Computed values

With r2SCAN, we obtain for a (101) slab of tetragonal NbMoN in No. 129 (11.4 Å thick film) an average nearest-neighbor distance of 2.122 Å, a slab thickness d between the centres of the outermost atoms of 10.33 Å and a minimum interatomic distance of 1.959 Å.
With N12, we obtain for GeSSe in P21/c a calculated E_gap of 2.08 eV.
With vdW-DF3-opt2, we obtain for cubic Cs2AgGaCl6 in No. 225 (remark: doubtful: it includes the strain energy of another functional's geometry) a formation energy from the elements of -1.56 eV per atom.
Calculations on a mercury-on-cadmium substitution in orthorhombic Cd2GeAs4 in No. 62 (substitution level 1/8) with HSE06 yield an energy of substitution of 0.52 eV.